Calculated properties

- Mg substituting for Hf at the 180° domain wall on (010) in ferroelectric orthorhombic (Pca2_1) Hf0.5Zr0.5O2, tetragonal motif maintained, polar layers lined up, layer-by-layer cation alternation along the c axis, -2 charge state, defect at x = 0, y = 0, z = 0 of the nonpolar parent cell, 1 defect per 53 Å² of domain wall: r2SCAN+rVV10 (remark: not checked against measurements; the wall slides freely from some places; uncorrected for its images' field, which can attract the wall) E_bind (defect–wall, positive when attractive) 0.032 eV
- H/Si(100)-(2×1) at one H per dimer atom, methoxo(methyl)bis(methylcyclopentadienyl)hafnium adsorbed, supercell area of 1.18 nm²: r2SCAN+rVV10 (remark: not checked against measurements) E_ads of the molecule (negative = bound) -0.67 eV
- dissociation of SiBr* into Br* and Si* on Si-terminated C54 TiSi2(111): RPBE//rev-vdW-DF2 (remark: not checked against measurements; the surface itself rearranges) reaction energy at infinite separation of the adsorbed species -0.06 eV
- gas-phase dissociative electron attachment e⁻ + SiH2F(NsBu2) → SiH2F + NsBu2⁻: r2SCAN-D4//ωB97X-D3(BJ) (remark: not checked against measurements) thermochemical reaction threshold ΔE(0 K) 3.05 eV
- hydroxylated α-cristobalite SiO2(101) (single silanols, 4.9 OH/nm²), surface Si atom (bonded to 3 O, and to C of the adsorbate; 1.7 Å below the adsorbate-free surface's top heavy atom) beside reacted GaMe (split into GaHO (with OH from the slab, with no bond to the surface) and CH3 (on Si)), adsorbed at an areal density of 0.61/nm²: r2SCAN ΔSCF on r2SCAN+rVV10 geometries (remark: its lab check passed, but had no case like this; other products may be lower) Si 2p3/2 core-level binding energy (CLBE, from the surface's pre-adsorption vacuum level, aligned to one measured peak) 107.89 eV, Si 2p3/2 binding energy shift relative to the substrate peak -0.76 eV, initial-state term of ΔEB(Si 2p3/2) relative to the substrate line -0.62 eV, final-state component of the Si 2p3/2 CLS (referenced to the substrate line) -0.14 eV
- gas-phase dissociative electron attachment e⁻ + GeCl3(acac) → GeCl3 + acac⁻, acac: acetylacetonato: ωB97M-V//ωB97X-D3(BJ) (remark: not checked against measurements) thermochemical reaction threshold ΔE(0 K) 0.26 eV
- AlCl3 adsorbed on the Al-terminated Al3Ta(110) surface: RPBE//rev-vdW-DF2 (remark: the same calculation in rev-vdW-DF2 missed its lab check on binding energies) ΔG of adsorption at 200 °C and a pressure of 10 Pa, harmonic adsorbate model -0.19 eV, ΔG of adsorption at 300 °C and a pressure of 10 Pa, harmonic adsorbate model 0.07 eV, ΔG of adsorption at 400 °C and a pressure of 10 Pa, harmonic adsorbate model 0.31 eV
- amorphous 2:2:1 indium-gallium-zinc oxide, O atom (bonded to 2 Ga and 2 Zn; to 2 Ga and 1 Zn without the defect; 3.54 Å from the defect) at interstitial H (charge -1; as a hydroxyl; nearest metals In at 2.5 Å, Zn at 2.5 Å, In at 2.9 Å, Zn at 3.0 Å and In at 3.2 Å): LAK on r2SCAN geometries (remark: such values missed their lab check; a learned potential made the glass; metals trap two of the electrons, and in HSE06 such forms are almost never as stable as charge +1; includes a lasting rearrangement of the glass; the sign means little, as η is near 1) ¹⁷O QCC (C_Q) -1.66 MHz
- gas-phase reaction MoO2 → MoO + O: CCSD(T)//PBE0-D3(BJ) (remark: not checked against measurements; a large T1 diagnostic) BDE_298 625.9 kJ/mol
- AlN (wurtzite), Sc content 16.7% of cation sites, (0001) thin film under -1% biaxial strain, one quasirandom Al40Sc8N48 supercell: DFT (PBEsol) (remark: the same calculation in r2SCAN+rVV10 missed its lab check) piezoelectric coupling coefficient kt^2 10.0 %
- *AlHBr2 → *AlHBr + *Br over W(110): rev-vdW-DF2 (remark: this method puts whole depositions too far uphill) reaction energy at infinite separation of the adsorbed species -0.62 eV
- bare NiSi(010), in the setting Pnma, whose b is the shortest axis, surface Si atom (bonded to 4 Ni and Si, and to C of the adsorbate; level with the adsorbate-free surface's top heavy atom) beside intact adsorbed acetylacetone (enol), coverage 0.89 per nm²: RPBE ΔSCF on r2SCAN+rVV10 geometries (remark: its lab check passed, but had no case like this; the thin slab distorts; the surface is metastable, as it has a lower form) Si 2p3/2 core-level binding energy relative to EF (calibrated against one experimental peak) 99.48 eV, Si 2p3/2 binding energy shift relative to the substrate peak -0.20 eV
- amorphous InGaZnO4 of low density (5.53 g/cm³), O atom (neighbours Ga at 1.80 Å (which has 4 O), Zn at 2.06 Å (4 O), In at 2.17 Å (6 O)), defect-free, quenched sample 1, 1 eV broadening, energy scale calibrated to ZnO's measured peak: r2SCAN with a full core hole (remark: not checked against measurements; a learned potential made the glass) O K-edge XANES peak height (absolute cross section, peak 1 of 3) 1.05 Mb, O K-edge absorption cross section at the 2nd of 3 peaks 0.56 Mb, O K-edge absorption cross section at the 3rd of 3 peaks 0.45 Mb
- gas-phase protolysis MoO2Cl2 + (CH3)3CNH2 → MoO2((CH3)3CNH)Cl + HCl: ωB97X-D3(BJ) newly formed Mo–N bond distance in product 1 1.90 angstrom, Mayer bond order of the new Mo-N bond in the first product 1.08, charge on Mo in the first product from Hirshfeld population analysis 0.88 e, r_H–Cl (new bond in product 2) 1.28 angstrom, Mayer bond order (MBO) of the newly formed H–Cl bond in the second product 0.99
- gaseous CoCl3: r2SCAN-D4//PBE0-D3(BJ) energy of the broken-symmetry triplet relative to the quintet 72.8 kJ/mol
- unmodified ruthenium (0001), ordered monolayer of the carboxylic acid C13H23F3O2 (R-COOH → RCOO* + ½ H2, R = 12,12,12-trifluorododecyl), grafting density 3.17 molecules/nm², 1 per simulation cell: r2SCAN+rVV10 on rev-vdW-DF2 geometries (remark: not checked against measurements) ΔE_rxn per molecule (vs uncoated surface + gas, negative if favourable) -2.45 eV, substrate workfunction (WF) before SAM deposition 5.17 eV
- gas-phase dissociative electron attachment e⁻ + Zr(OEt) → Zr + OEt⁻: ωB97M-V//ωB97X-D3(BJ) (remark: not checked against measurements; an atom's spin-orbit lowering may be too small) thermochemical reaction threshold ΔE(0 K) 3.17 eV
- In-Zn-O in the amorphous phase (In:Zn at. ratio 1:5), Zn atom (bonded to 5 O; 3.58 Å from the defect) at an O vacancy (charge 0; the missing O was bonded to 3 In and 2 Zn; nearest metals In at 1.5 Å, Zn at 2.2 Å, Zn at 2.3 Å, In at 2.6 Å and In at 2.6 Å): DFT (r2SCAN) (remark: such values missed their lab check; a learned potential made the glass) ⁶⁷Zn C_Q 15.0 MHz, electric-field-gradient (EFG) asymmetry η 0.85
- gaseous TaPhF4⁺, doublet, cation of: tetrafluoro(phenyl)tantalum: ωB97X-D3(BJ) center-to-ligand Ta-C separation 2.218 angstrom, length of the shortest bond between central Ta and ligand F 1.834 angstrom, largest Ta–F separation between centre and ligand 1.873 angstrom, θ_min(C–Ta–F) 82 °, largest C–Ta–F bond angle 119 °, F-Ta-F bond angle (min.) 94 °
- polar orthorhombic (Pca21) HfO2 with Gd on 12.5% of the cation sites and compensating vacancies on 3.12% of the O sites, (111) film at -2% biaxial strain, one quasi-random Hf28Gd4O62 cell: r2SCAN+rVV10 average Bader charge per Gd atom 2.20 e, average Bader charge per Hf atom 2.72 e, average Bader charge per O atom -1.37 e
- In-Zn-O in the amorphous phase (In:Zn at. ratio 1:2), O atom (of a hydroxyl; neighbours Zn at 1.90 Å (which has 4 O), Zn at 2.05 Å (4 O); H at 1.007 Å; 1.01 Å from the defect) at interstitial H (charge -1; as a hydroxyl; nearest metals Zn at 2.3 Å, Zn at 2.4 Å, Zn at 2.5 Å, In at 2.8 Å and Zn at 3.0 Å): HSE06 on r2SCAN geometries (remark: such values missed their lab check; a learned potential made the glass; metals trap two of the electrons, and in HSE06 such forms are almost never as stable as charge +1; the sign means little, as η is near 1) ¹⁷O QCC (C_Q) 3.74 MHz, electric-field-gradient (EFG) asymmetry η 0.88
- amorphous Al2O3 with 7.2 F per nm², ligand transfer F* + Hacac → acac* + HF, which hands acac to a top Al atom (originally bonded to 2 O and 2 F), 1.11 nm² cell: rev-vdW-DF2//r2SCAN+rVV10 (remark: r2SCAN+rVV10 missed its lab check on barriers; a higher saddle may lie on the way; one patch of a glass that a learned potential made; the barrier may be largely the molecule's release from another site; the surface is metastable, as it has a lower form) intrinsic activation energy (relative to the adsorbed reactant) 1.29 eV, ETS relative to the separated reactants -0.30 eV, reverse activation barrier relative to the adsorbed products 0.05 eV
- gas-phase dissociation AlMe(SiH3)⁻ → Al(SiH3)⁻ + CH3: ωB97M-V//ωB97X-D3(BJ) (remark: not checked against measurements) D(0 K) 2.82 eV
- Si(111)/SiO2 interface, model 2, Si dangling bond (backed by three Si, a centre of the Pb family) near the interface, distance from interface 1 into the Si: 1.6 Å: hybrid DFT (HSE06) (remark: one site in one model; this method failed its lab check) Fermi energy relative to the Si VBM at which charge states +1 and 0 are equally stable 0.06 eV, thermodynamic transition level (+1/0), energy below the conduction band minimum of Si 1.06 eV, E(+1/0) − EV, with EV of amorphous SiO2 3.86 eV, EC − Et (+1/0, a-SiO2) 3.61 eV, Fermi energy relative to the Si VBM at which charge states 0 and -1 are equally stable 0.94 eV, thermodynamic transition level (0/-1), energy below the conduction band minimum of Si 0.19 eV
- third transition state in the aqueous cleavage of the Si-N bond of Si(NH2)3-NHSiH3 (a cluster model of silicon nitride) by HO2⁻ (keeping its O-O bond), 3 further explicit waters, etchant at 1 mol/L, associative path; at this point: Si-N breaks and H transfer: ωB97M-V/SMD//B3LYP-D4 Wiberg bond index of the Si–N bond to the leaving group 0.24, partial charge on the central Si from IAO population analysis 1.73 e, q_IAO(leaving N) -0.96 e
- amorphous HfO2 bearing 6.7 OH groups per square nanometer, surface Hf atom (bonded to 6 O, and to I of the adsorbate; 3.3 Å below the adsorbate-free surface's top heavy atom) beside intact adsorbed EtI, adsorbed at an areal density of 0.84/nm²: r2SCAN ΔSCF on r2SCAN+rVV10 geometries (remark: its lab check passed, but had no case like this; one small patch, and a learned potential made the glass; less sure for a transition metal in a compound) Hf 4f7/2 binding energy shift relative to the substrate peak 0.23 eV, initial-state term of ΔEB(Hf 4f7/2) relative to the substrate line 0.18 eV, final-state component of the Hf 4f7/2 CLS (referenced to the substrate line) 0.05 eV
- Ga-Zn-O in the amorphous phase (Ga:Zn at. ratio 1:1), O atom (of those within 4 Å) whose 1s level changes most at an O vacancy holding one H (charge +1): LAK ΔSCF on r2SCAN geometries (remark: not checked against measurements; a learned potential made the glass; without the cell's charged background, about 0.2 eV higher per unit of positive charge; some sites include a lasting rearrangement of the glass) O 1s BE shift vs. the defect-free film's O mean (average of 6 sites) 0.34 eV, ΔBE(O 1s) relative to the O mean in the defect-free film (min of 6 sites) 0.08 eV, maximum ΔEB(O 1s) over 6 sites, referenced to the mean for O in the defect-free film 0.80 eV
- P in place of one Si atom 2.6 Å below the Si-terminated MnP-type RhSi(011) surface, axes b < a < c: BEEF-vdW on rescaled rev-vdW-DF2 geometries (remark: the same calculation in rev-vdW-DF2 missed its lab check on pure metals) E_form(P_Si) with respect to PH3(g) − 3/2 H2(g) and solid Si 0.16 eV, seg. energy (ref. like site at depth 4.2 Å, negative favors this site) 0.14 eV
- PtF6 adsorbed on Si-terminated PtSi(011) (axes b < a < c): detailed balance with unit sticking on RPBE//rev-vdW-DF2 (remark: the same calculation in rev-vdW-DF2 missed its lab check on binding energies; some starts fell apart, so it may be short-lived) lg(k_des/s⁻¹) at T = 200 °C -41.7, lg(k_des/s⁻¹) at T = 300 °C -31.6, lg(k_des/s⁻¹) at T = 400 °C -24.5
- HfZrO4 (space group Pc), Va(Zr)-Va(O) pair, polar orthorhombic phase, Hf and Zr in alternate (001) planes, charge -3, spin 1/2, on the O site with 1 Hf and 2 Zr at a mean 2.11 Å, about C1 symmetry, nucleus: Zr with 6 O at 2.00 to 2.28 Å, with the most spin: hybrid DFT (HSE06) quadrupolar coupling constant of ⁹¹Zr -36.4 MHz, EFG asymmetry (Vxx − Vyy)/Vzz 0.79, site spin magnetisation (Voronoi-cell integration) 0.298 electrons, s-orbital spin population in the atom's PAW sphere 0.027 electrons, net p-electron spin within the atom's projector augmented-wave sphere 0.007 electrons, Nd↑ − Nd↓ in the atom's PAW sphere 0.122 electrons
- HfH adsorbed on the Hf/N termination of HfN(100): rev-vdW-DF2 closest Hf(ads)–N(surf) contact 2.07 angstrom, shortest Hf_ads–Hf_surf distance 3.05 angstrom, closest H(ads)–Hf(surf) contact 2.01 angstrom, Hf-H bond length of the adsorbed species 1.98 angstrom
- gas-phase dissociative electron attachment e⁻ + HfCl4(OMe2) → HfCl4⁻ + Me2O: r2SCAN-D4//ωB97X-D3(BJ) (remark: not checked against measurements) thermochemical reaction threshold ΔE(0 K) -0.42 eV